Calculated properties

Q: What does r²SCAN give for CeNCl in No. 129?
A: The mean electron mass is 20.00 m_e.

Task: estimate the r2SCAN+rVV10 result for C14H8CdN4O4 in P21/c.
Answer: hole mass (along c) 3.3 m_e, hole mass (along b) 5.2 m_e and hole mass (normal to the bc plane) 7.1 m_e

Q: What does r²SCAN give for PuCoAl in Amm2?
A: The sizes of spin moments (with spin-orbit coupling, Pu) is 4.31 μB.

Q: What does r²SCAN give for HfVW in No. 74?
A: The absorption of a small sphere in water (400 to 700 nm) is 9.9 μm²/μm³ and the absorption of a small sphere in water (700 to 1350 nm) is 4.1 μm²/μm³.